{"compound": "CdBa₃O₄", "space_group": "Pm3̄m, No. 221", "method": "PBE", "remark": "doubtful: the cell and its end members may not have kept one structure", "BaO–CdO mixing energy (Fm3̄m endmembers as reference) [meV per atom]": 109.8}